DFT results

Q: What does DFT-PBEsol give for a neutral Hf-on-Zr antisite in ordered Hf0.25Zr0.75N [Pm-3m] (32-atom supercell)?
A: The density of states within about 0.4 eV of the Fermi level is 0.303 states/eV per atom.

Task: estimate the MEAM (force field) result for Si7C [P-43m].
Answer: volume 17.6 Å³/atom

Task: estimate the rSCAN result for an isolated sheet of PbPTe3 [R-3] (2-layer-thick film).
Answer: electron affinity 4.12 eV

Q: What does DFT (r2SCAN) give for L10 FeNi(110) surface (slab thickness = 5.2 Å)?
A: The net moment is 1.85 μB/atom.

Q: What does rev-vdW-DF2 give for Co2ZrSi2(100) surface [I4/mmm] (slab thickness = 3.7 Å) (remark: doubtful: it includes the strain energy of another functional's geometry)?
A: The surface energy is 2.63 J/m2.

Task: estimate the optB88-vdW result for TiPdGe(10-10) surface [P-62m] (slab thickness = 7.6 Å).
Answer: density of states within about 0.2 eV of the Fermi level 0.814 states/eV per atom

Q: What does PET-MAD-S 1.6 (machine-learned potential) give for Ru3RhAl4 [Im-3m]?
A: The energy of formation is -0.86 eV/atom.

Q: What does DFT-PBE give for B incorporated on the Si sublattice (site 2 of 2) in MoSiC2 [P3m1] (substitution level 1/8)?
A: The substitution energy is 1.92 eV.

In experiments on KCrS2 (R-3m), a = 3.62, c = 21.2 Å (F5_1 type).
Task: estimate the DFT-PBE result for KCrS2 [R-3m].
Answer: lattice constant a 3.668 Å and lattice constant c 21.25 Å

Q: What does mBJ give for ordered Al2Hf0.5Zr0.5O5 [Amm2]?
A: The hole mass (harmonic mean over directions) is 1.415 m_e.

Experimentally, AlP (cubic, F-43m) has a density of 2.4 g/cm³ (300 K).
Task: estimate the DFT-PBEsol result for wurtzite AlP.
Answer: lattice constant a 3.865 Å, lattice constant c 6.345 Å, density 2.344 g/cm³, mean distance to the nearest neighbour 2.369 Å and shortest distance between two atoms 2.369 Å

Task: estimate the DFT-PBE result for YIrAl [Imma] (remark: doubtful: it includes the strain energy of another functional's geometry).
Answer: energy of formation -0.83 eV/atom